Calculated properties

zinc-blende ZnS(110), with one H2S for each top Zn, a third of them split into SH and H, reaction S-H* + Si2Cl6 → S-Si(SiCl3)Cl2* + HCl (first ligand exchange; SiCl3 = trichlorosilyl), 1.22 nm² cell by transition-state theory on RPBE//r2SCAN+rVV10 (remark: r2SCAN+rVV10 missed its lab check on barriers; the reference surface relaxed to a lower form) -> decadic logarithm of the rate per available site in 1/s, from the gas phase over the barrier, at 1 Torr and 100 °C -21.0, decadic logarithm of the rate per available site in 1/s, from the gas phase over the barrier, at 1 Torr and 200 °C -16.7, decadic logarithm of the rate per available site in 1/s, from the gas phase over the barrier, at 1 Torr and 300 °C -13.9, decadic logarithm of the rate per available site in 1/s, from the gas phase over the barrier, at 1 Torr and 400 °C -11.9
Al2Sc (Fd-3m), free-standing 0.95 nm diameter [110] nanowire, 21 atoms per repeat, as Al14Sc7, 300 K, current along the wire by PBEsol on rescaled r2SCAN geometries (remark: not checked against measurements; the density wasn't fully converged) -> conductance in the ballistic limit 3.25 G₀, area-normalized ballistic conductance 0.359 ×10¹⁵ S/m², ballistic conductance per unit area normalised by its bulk value 0.659, conductivity relative to bulk at the same constant relaxation time 0.251, ratio of majority-spin to total ballistic conductance 52 %